{"compound": "K3TeO3F3", "space_group": "No. 146", "system": "+3% equibiaxial strain in (0001), other strain components zero", "method": "DFT-PBEsol", "CBM effective mass [m_e]": 0.77}
{"compound": "SnS2O8", "space_group": "No. 12", "system": "under an applied pressure of 1 GPa", "method": "r2SCAN+rVV10", "CBM effective mass [m_e]": 0.71}
{"compound": "Cs2HI", "space_group": "No. 127", "system": "+1% isotropic strain within the (001) plane", "method": "MS2", "CBM effective mass [m_e]": 0.71}
{"compound": "ZrMo2O8", "space_group": "No. 164", "system": "under an applied pressure of 1.5 GPa", "method": "SCAN+rVV10", "CBM effective mass [m_e]": 0.86}
{"compound": "AuCl3", "space_group": "No. 14", "system": "under an applied pressure of 2 GPa", "method": "r2SCAN+D3(BJ)", "CBM effective mass [m_e]": 1.98}
{"compound": "Sr2NCl", "space_group": "No. 227", "method": "DFT-HSE06", "CBM effective mass [m_e]": 0.46}
{"compound": "AlB2N3", "space_group": "No. 12", "system": "under an applied pressure of 1 GPa", "method": "r2SCAN+rVV10", "CBM effective mass [m_e]": 0.65}
{"compound": "Ge2H4O2SSe", "space_group": "No. 7", "system": "under an applied pressure of 4 GPa", "method": "rVV10", "CBM effective mass [m_e]": 0.65}
{"compound": "spinel CdAl2O4", "system": "under an applied pressure of 4 GPa", "method": "GLLB-SC", "CBM effective mass [m_e]": 0.38}
{"compound": "K3TaSeTe3", "space_group": "R3m", "method": "DFT-r2SCAN", "CBM effective mass [m_e]": 1.00}
{"compound": "wurtzite ZnTe", "space_group": "P63mc", "system": "-2.4% biaxial strain in the (10-10) plane", "method": "N12", "CBM effective mass [m_e]": 0.13, "experimental value": "unstrained ZnTe (F-43m): electron mass 0.12 m_e (weighted average over directions)"}
{"compound": "BaNiF6", "space_group": "No. 166", "method": "r2SCAN-L", "remark": "doubtful", "CBM effective mass [m_e]": 2.24}